Simulation summary

hydroxylated α-cristobalite SiO2(101) (single silanols, 4.9 OH/nm²), surface O atom (bonded to H and Si, and to Ta of the adsorbate; donating an H bond to O; 0.2 Å below the adsorbate-free surface's top heavy atom) beside intact adsorbed TaBr5, coverage 0.61 per nm² / r²SCAN+rVV10 / internuclear distance of the oxygen-hydrogen bond 0.98 Å / internuclear distance of the oxygen-silicon bond 1.68 Å / bond length between surface O and adsorbate Ta 2.33 Å / H···O distance of the donated hydrogen bond 2.18 Å
AlN (0001) face with adsorbed fluorine (F/top-layer Al atomic ratio = 0.75), Cl atom (bonded to Al, and to Al of the surface; Cl-Al 2.56 Å, Cl-surface Al 2.21 Å) of intact adsorbed AlCl3, coverage 1.00 per nm² / r²SCAN+rVV10 (remark: the slab has an unscreened polarization field; partly dissociated, with a bond stretched by over 18%; at best metastable, as a reacted form is lower; a bond of the surface opens) / z coordinate relative to the highest non-hydrogen atom of the slab without adsorbate 0.5 Å